| compound | symmetry | system | method | remark | highest optical phonon frequency at Γ [1/cm] |
|---|---|---|---|---|---|
| Ga1 Mg1 Ni2 | P63/mmc | - | DFT-PBEsol | without LO-TO splitting | 336 |
| N1 O1 S2 | P-1 | at a pressure of 6 GPa | PET-OMAD-S+D3(BJ) (machine-learned potential) | without LO-TO splitting | 1125 |
| strontium stannate | Imma | +2.25% shear, axes [010] and [100] | r2SCAN+D3(BJ) | without LO-TO splitting | 774 |
| chalcopyrite-type zinc tin antimonide | - | (110) plane strained biaxially by -0.75% | DFT-r2SCAN | without LO-TO splitting | 203 |